hydroxylated wurtzite ZnO(0001) (5.6 bridging OH/nm²), RuO4 adsorbed, surface cell area 1.08 nm²
functional: r²SCAN+rVV10
remark: not checked against measurements; includes a rearrangement of the surface; the polar slab has an unscreened field
adsorption energy for molecular (undissociated) adsorption, negative if favorable: -1.18 eV

clean ruthenium (0001) surface, (1-ethyl-1,4-cyclohexadiene)(ethylbenzene)ruthenium adsorbed on a full inhibitor layer of ethanol (bound by EtOH → C2H5O* + ½ H2; 5.7 per nm²), less one molecule per cell,, surface cell area 1.57 nm²
functional: rev-vdW-DF2//r²SCAN+rVV10
remark: not checked against measurements; the inhibitors move aside, over an unknown barrier
adsorption energy for molecular (undissociated) adsorption, negative if favorable: -0.55 eV

pristine TiN(100), MoO2Cl2 adsorbed on a full inhibitor layer of benzotriazole (bound by benzotriazole → C6H4N3* + ½ H2; 5.0 per nm²), less one molecule per cell,, surface cell area 1.78 nm²
functional: rev-vdW-DF2//r²SCAN+rVV10
remark: not checked against measurements; it binds more strongly between the inhibitors; its electronic state is in doubt
adsorption energy for molecular (undissociated) adsorption, negative if favorable: -0.37 eV

amorphous SiO2 with 4.1 OH/nm², phenol adsorbed, surface cell area 1.45 nm²
functional: rev-vdW-DF2//r²SCAN+rVV10
remark: not checked against measurements; one patch of a glass that a learned potential made; the reference surface relaxed to a lower form; the slab has a lower form
adsorption energy for molecular (undissociated) adsorption, negative if favorable: -1.07 eV

amorphous Ta2O5 with 4.7 OH per nm², (ethylcyclopentadienyl)(pyrrolyl)ruthenium adsorbed, 1.27 nm² cell
functional: r²SCAN+rVV10
remark: not checked against measurements; one patch of a glass that a learned potential made; the slab has a lower form
adsorption energy for molecular (undissociated) adsorption, negative if favorable: -1.96 eV

amorphous Al2O3 with 7.2 OH per nm², MoO2Cl2 adsorbed on a full inhibitor layer of CF3C2H4SH (bound by CF3C2H4SH + OH* → C3H4SF3* + H2O; 2.7 per nm²), less one molecule per cell,, 1.11 nm² cell
functional: rev-vdW-DF2//r²SCAN+rVV10
remark: not checked against measurements; one patch of a glass that a learned potential made; the slab has a lower form
adsorption energy for molecular (undissociated) adsorption, negative if favorable: -1.16 eV

clean tungsten (110) surface, NH3 adsorbed on a full inhibitor layer of butanethiol (bound by BuSH → C4H9* + S* + ½ H2; 2.7 per nm²), surface cell area 1.48 nm²
functional: rev-vdW-DF2//r²SCAN+rVV10
remark: r2SCAN+rVV10 missed its lab check on layers' densities and losses; includes a rearrangement of the surface
adsorption energy for molecular (undissociated) adsorption, negative if favorable: -0.31 eV

non-crystalline Si3N4 with 4.3 surface NH2 and 4.3 surface NH per square nanometer, H2 adsorbed on a full inhibitor layer of benzotriazole (bound by benzotriazole + NH2* → C6H4N3* + NH3; 3.4 per nm²), surface cell area 1.16 nm²
functional: ωB97M-V//r²SCAN+rVV10
remark: r2SCAN+rVV10 missed its lab check on layers' densities and losses; one patch of a glass that a learned potential made; the slab has a lower form
adsorption energy for molecular (undissociated) adsorption, negative if favorable: -0.17 eV

amorphous HfO2 with 6.7 OH per nm², methoxo(methyl)bis(methylcyclopentadienyl)hafnium adsorbed on a full inhibitor layer of acetic acid (bound by AcOH + OH* → C2H3O2* + H2O; 6.7 per nm²), 1.19 nm² cell
functional: HSE06-D3(BJ)//r²SCAN+rVV10
remark: not checked against measurements; one patch of a glass that a learned potential made
adsorption energy for molecular (undissociated) adsorption, negative if favorable: -0.93 eV

4H-SiC(0001), with one OH on each top Si atom, MoF6 adsorbed, 0.98 nm² cell
functional: optB88-vdW//r²SCAN+rVV10
remark: not checked against measurements; an electron probably moves on adsorption; on the hexagonally stacked one of this polytype's two terraces
adsorption energy for molecular (undissociated) adsorption, negative if favorable: -0.39 eV

clean copper (111) surface, (cyclopentadienyl)tris(dimethylamido)hafnium adsorbed on a full inhibitor layer of 1,3-dimethylimidazol-2-ylidene (bound by IMe → C5H7N2* + ½ H2; 3.4 per nm²), surface cell area 1.48 nm²
functional: r²SCAN+rVV10
remark: not checked against measurements
adsorption energy for molecular (undissociated) adsorption, negative if favorable: -0.83 eV

amorphous MoO3 surface bearing 4.1 OH groups per square nanometer, a model of the native oxide on Mo metal, MoO2Cl2 adsorbed on a full inhibitor layer of 3-hexyne (bound by hexyne + H* → C6H11*; 2.7 per nm²), surface cell area 1.46 nm²
functional: rev-vdW-DF2//r²SCAN+rVV10
remark: not checked against measurements; one patch of a glass that a learned potential made
adsorption energy for molecular (undissociated) adsorption, negative if favorable: -0.57 eV